Computed values

SrTi₂SnO₆ in Fm-3m by PBE (remark: doubtful) → harmonic average of the effective mass of holes over crystal directions 0.930 m_0
CrCo10Cu4Sn5 in R-3m by PBE → V/N 13 Å³/atom
Cu₂InScO₄ in P-3m1, on the lattice of Cu2InAlO4 by PBE+U+D3(BJ) (remark: without LO-TO splitting) → maximum zone-center phonon frequency (no LO-TO splitting) 778 cm-1
CdI2-type MgBr₂, -0.5% biaxial strain in the (0001) plane by PBE+D3(BJ) → energy relative to the unstrained structure 0.367 meV atom⁻¹, average in-plane stress (tensile positive) -0.375 GPa
fluorite MgF2 in Fm-3m by PBE+D3 → computed bandgap 6.2 eV [experiment: MgF2 (P42/mnm): band gap = 12.2 eV]
2H-GaAgO₂ in P6₃/mmc by HSE03 → computed E_g (direct) 2.947 eV [experiment: GaAgO2 (β, cristobalite structure, Pna21): band gap = 2.18 eV]
Co₂NiSi₆ in P-3m1, -1% biaxial strain in the (0001) plane by PET-OMAD-S (machine-learned potential) → V/N 12 Å³/atom
CdZn4S5 in R3m, -1.2% biaxial strain in the (10-10) plane by MACE-MPA-0 (machine-learned potential) → V/N 21 Å³/atom